Computed values

Calculations on rhombohedral Ag1 Li3 Se8 Y4 (R-3m) with r2SCAN meta-GGA yield a density of 4.92 g/cm³, an energy above competing phases of 12 meV/atom and a cohesive energy of 4.59 eV/atom. Calculations on TaNiPd4Au4 (Cmmm) with r2SCAN meta-GGA yield a density of 15.37 g/cm³, an energy above competing phases of 2 meV/atom, a cohesive energy of 4.52 eV/atom and a states at Fermi level of 0.39 per eV per atom. Calculations on rhombohedral Al1 Mg2 O5 Sc1 (R3m) with r2SCAN meta-GGA yield a density of 3.37 g/cm³, an energy above competing phases of 59 meV/atom and a cohesive energy of 6.07 eV/atom. Calculations on tetragonal Ag1 O1 P1 Th1 (P4/nmm) with r2SCAN meta-GGA yield a density of 9.20 g/cm³, an energy above competing phases of -13 meV/atom and a cohesive energy of 5.83 eV/atom. Calculations on orthorhombic SiC (carborundum) (Pbca) with r2SCAN meta-GGA yield a density of 3.20 g/cm³, an energy above competing phases of 26 meV/atom and a cohesive energy of 6.41 eV/atom. When SiC (6H, P63mc) is measured, the density is 3.211 g/cm³ (293 K). When SiC (phase not stated) is measured, the cohesive energy is 1227 kJ/mol, or 6.359 eV per atom (0 K). With r2SCAN+rVV10, we obtain for monoclinic As1 Co1 Sb1 (P21/c) a density of 8.14 g/cm³, an energy above competing phases of -19 meV/atom and a cohesive energy of 3.86 eV/atom. With HSE06 hybrid DFT, we obtain for tetragonal As1 Dy1 O1 Zn1 (P4/nmm) a density of 7.68 g/cm³ and an energy above competing phases of -24 meV/atom. With r2SCAN meta-GGA, we obtain for K3TaF8 (P63mc) a density of 4.09 g/cm³, an energy above competing phases of -10 meV/atom and a cohesive energy of 4.83 eV/atom. Calculations on triclinic Fe1 O14 P4 Ru1 Zn2 (P-1) with r2SCAN+rVV10 yield a density of 4.32 g/cm³, an energy above competing phases of 89 meV/atom and a cohesive energy of 5.16 eV/atom. Calculations on V5S8 (P3m1) with r2SCAN meta-GGA yield a density of 3.76 g/cm³, an energy above competing phases of 32 meV/atom, a cohesive energy of 4.78 eV/atom and a states at Fermi level of 0.49 per eV per atom. When V5S8 (C2/m) is measured, the density is 3.9 g/cm³ (single crystal, F2/m setting, measured density). Calculations on La4Au3Ge (Pmm2) with r2SCAN meta-GGA yield a density of 9.09 g/cm³, an energy above competing phases of 32 meV/atom, a cohesive energy of 4.62 eV/atom and a states at Fermi level of 0.77 per eV per atom. Calculations on AlSbO4 (Pna21) with r2SCAN+rVV10 yield a density of 5.90 g/cm³, an energy above competing phases of 25 meV/atom and a cohesive energy of 5.35 eV/atom. Calculations on tetragonal P1 S1 Si2 Ta1 Zr1 (P4/nmm) with r2SCAN meta-GGA yield a density of 6.72 g/cm³, an energy above competing phases of 29 meV/atom, a cohesive energy of 5.88 eV/atom and a states at Fermi level of 0.17 per eV per atom. With r2SCAN meta-GGA, we obtain for Fe5Si3 (P63/mcm) a density of 6.61 g/cm³, an energy above competing phases of -2 meV/atom, a cohesive energy of 4.91 eV/atom and a states at Fermi level of 0.56 per eV per atom. In experiments on Fe5Si3 (P63/mcm), the density is 6.55 g/cm³ (hexagonal). Calculations on rhombohedral Ca1 Hf1 O6 Sr3 (R-3c) with r2SCAN meta-GGA yield a density of 5.75 g/cm³, an energy above competing phases of 43 meV/atom and a cohesive energy of 6.09 eV/atom. With r2SCAN meta-GGA, we obtain for tetragonal N3 Ni9 Sb1 Zn2 (P4/mmm) a density of 8.40 g/cm³, a cohesive energy of 4.20 eV/atom and a states at Fermi level of 0.54 per eV per atom. With r2SCAN meta-GGA, we obtain for NiCuGaGe (Pmc21) a density of 7.97 g/cm³, a cohesive energy of 3.94 eV/atom and a states at Fermi level of 0.267 per eV per atom. Calculations on monoclinic Ag1 Ba1 S2 Sc1 Se1 (P21/m) with r2SCAN meta-GGA yield a density of 4.99 g/cm³, an energy above competing phases of 20 meV/atom and a cohesive energy of 4.66 eV/atom. Calculations on rhombohedral B1 In1 O2 (R-3) with r2SCAN meta-GGA yield a density of 4.68 g/cm³, an energy above competing phases of 93 meV/atom, a cohesive energy of 5.49 eV/atom and a states at Fermi level of 0.01 per eV per atom. With r2SCAN meta-GGA, we obtain for CsPtGa4Sn2 (P4/mmm) a density of 6.65 g/cm³, an energy above competing phases of 52 meV/atom, a cohesive energy of 3.35 eV/atom and a states at Fermi level of 0.31 per eV per atom. With r2SCAN meta-GGA, we obtain for rhombohedral In1 Mg1 Ni1 O6 Ta1 (R3) a density of 7.09 g/cm³, an energy above competing phases of 39 meV/atom and a cohesive energy of 5.76 eV/atom. With r2SCAN meta-GGA, we obtain for orthorhombic CaYAlO4 (calcium yttrium aluminate) (Pnma) a density of 3.82 g/cm³, an energy above competing phases of -2 meV/atom and a cohesive energy of 6.54 eV/atom. With r2SCAN meta-GGA, we obtain for TcPt4 (R-3m) a density of 19.38 g/cm³, an energy above competing phases of 68 meV/atom, a cohesive energy of 5.88 eV/atom and a states at Fermi level of 1.31 per eV per atom. Calculations on orthorhombic Ca5 Ge2 Po2 (Cmce) with r2SCAN meta-GGA yield a density of 4.82 g/cm³, an energy above competing phases of -22 meV/atom and a cohesive energy of 3.66 eV/atom.